DFT-PBE run on NbSi₂ (niobium disilicide) in P3₁12 finished: unit cell dimension a = 4.809 Å, lattice parameter c = 6.613 Å
AM05 run on Hf₂Sn₆PS₁₅ in Cm, far configuration (remark: doubtful: it includes the strain energy of another functional's geometry) finished: pairwise interaction energy ΔE_int (positive = repulsive) = 0.248 eV